SrAu2SnS4 (space group I222)
functional: r2SCAN+rVV10 and r2SCAN
largest longitudinal component of the piezoelectric stress tensor in any direction: 0.49 C/m2
magnitude of the hydrostatic piezoelectric coefficient dh: 0.0 pC/N
max. thickness-mode k²: 4.6 %
max. e31,f (clamped film): 1.13 C/m2
maximum piezoelectric energy-harvesting figure of merit (FOM): 7.8 GPa

ordered ZnSiAs0.5P1.5 (space group C2, monoclinic), 600 K
functional: r2SCAN
lattice contribution to the thermal conductivity: 10 W/m-K
isotopically pure lattice thermal conductivity: 10 W/m-K
lattice thermal conductivity of a polycrystal with 100 nm grains: 4.3 W/m-K
thermal diffusivity of the lattice: 5.1 mm²/s
volumetric specific heat at constant volume: 2.03 MJ/(m³ K)
heat-capacity-weighted anharmonic linewidth-to-frequency ratio in percent: 1.6

LaCuSe2 (space group P21/c, monoclinic), 300 K
functional: r2SCAN
κL along a in a single 100 nm grain: 0.87 W/m-K
lattice thermal conductivity along the b axis within a single 100 nm grain: 1.1 W/m-K
c-axis κph within one 100 nm crystallite: 0.94 W/m-K

ordered MgSe0.75S0.25 (space group Pm-3m, cubic)
functional: r2SCAN
remark: without LO-TO splitting
maximum zone-center phonon frequency (no LO-TO splitting): 237 cm-1

RbLuBeF6 (space group P21/m), at 300 K
functional: r2SCAN
κL along a in a single 100 nm grain: 1.6 W/m-K
lattice thermal conductivity along the b axis within a single 100 nm grain: 2.3 W/m-K
c-axis κph within one 100 nm crystallite: 1.5 W/m-K

CuInZrSe2S (space group Cmcm, orthorhombic)
functional: r2SCAN
remark: without LO-TO splitting
maximum zone-center phonon frequency (no LO-TO splitting): 318 cm-1

CaAl2As2O7 (space group R32, rhombohedral), electrons as charge carriers
functional: HSE06 with spin–orbit coupling
thermopower S with 1e+18 carriers/cm³ at 900 K: -734 μV/K
thermopower S with 1e+19 carriers/cm³ at 900 K: -535 μV/K
thermopower S with 1e+20 carriers/cm³ at 900 K: -337 μV/K
thermopower S with 1e+21 carriers/cm³ at 900 K: -138 μV/K

LaSeCl (space group Pnma, orthorhombic), 300 K
functional: r2SCAN+rVV10
cutoff frequency for 50% of the phonon heat transport: 54 cm-1
cutoff frequency for 90% of the phonon heat transport: 120 cm-1